First-principles data

compound & space group & theory & shear modulus [GPa] & Young's modulus [GPa] & Poisson ratio & density [g/cm³] & hydrostatic bulk modulus [GPa] & universal anisotropy index & observed \\
\hline
C12H18NiO4 & P-1 & r²SCAN+rVV10 & 6.8 & 17.4 & 0.28 & 1.62 & 11.6 & 8.7 & - \\
NaTl$_{2}$MoF$_{6}$ & Fm$\bar{3}$m, no. 225 & r²SCAN+U & 22.7 & 59.1 & 0.30 & 6.67 & 49.9 & 0.48 & density = 6.45 g/cm³ (elpasolite, powder) \\
Mn$_{2}$GaCrO$_{6}$ & P1, no. 1 & r²SCAN+U & 76.3 & 204 & 0.33 & 5.45 & 202 & 0.64 & - \\
Sr$_{3}$ZnTa$_{2}$O$_{9}$ & P$\bar{3}$m1, no. 164 & r2SCAN & 71.4 & 187 & 0.31 & 7.13 & 162 & 0.33 & - \\